Simulation summary

scalar-relativistic LDA gives a neutral N atom interacting with a neutral Ne atom in vacuum (energies in the center-of-mass system, classical scattering by the repulsive branch of the lowest state identified) (remark: not checked against measurements) a transport cross section at 100 eV of 1.41 Å², a transport cross section at 300 eV of 0.761 Å², a transport cross section at 1000 eV of 0.321 Å² and a transport cross section at 3000 eV of 0.111 Å².